Task: estimate the r²SCAN on r²SCAN+rVV10 geometries result for a slab model of the tetragonal Hf0.5Zr0.5O2 (101) surface (P42/nmc, free-standing, 6 cation layers) (indexed on a 3.6 × 3.6 × 5.2 Å cell, Hf and Zr in alternate planes, 1×2 cell, bare, doped with 1 Si for Hf per 90 Å² cell, dopants in the outermost cation layer at the face with the lower vacuum level before doping) (remark: not checked against measurements).
Answer: dissolution energy of SiO2 (α-cristobalite) with formation of monoclinic HfO2 0.486 eV per Si and vacuum-level shift on doping at the face where the level was initially higher minus that at the face where it was initially lower -0.33 eV

Task: estimate the one-shot HSE06 on r²SCAN+rVV10 orbitals and geometries result for a freestanding 6-cation-layer (100) slab cleaved from bulk C2/m β-Ga2O3 (indexed on a 12.2 × 3.0 × 5.8 Å cell, 2×1 cell, bare, doped with 1 Si for Ga and 1 N for O per 35 Å² cell, dopants in the second cation layer) (remark: not checked against measurements).
Answer: solution energy (taking up α-cristobalite and NH3 and giving off β-Ga2O3 and H2O) 2.016 eV per Si

Q: What does r²SCAN on r²SCAN+rVV10 geometries give for a free-standing (101) film of 6 cation layers cut from tetragonal (P42/nmc) HfO2 (indexed on a 3.6 × 3.6 × 5.2 Å cell, with 2 H2O taken up on each face, doped with 1 Si for Hf per 45 Å² cell, dopants in the second cation layer at the face with the lower vacuum level before doping) (remark: not checked against measurements)?
A: The dissolution energy of SiO2 (α-cristobalite) with formation of monoclinic HfO2 is 0.474 eV per Si.